Within r2SCAN on HSE06 geometries, C on O's site in alpha-quartz SiO2 (P3221) (charge 0, spin 1, about C1 symmetry, nucleus: O with 2 Si at 1.61 to 1.62 Å, 2.73 Å from the atom with the most spin) is found to have a quadrupole coupling eQVzz/h of ¹⁷O of -4.84 MHz and a net spin on the atom (in its Voronoi cell) of 0.036 electrons.